DFT results

diffusion of the pair of substitutional Cl and a vacancy on N sites along the (11-21) twin boundary in WC-type TaN / RPBE (remark: not checked against measurements; not relaxed in its magnetic state) / defect segregation energy with respect to bulk TaN (negative = bound): -3.93 eV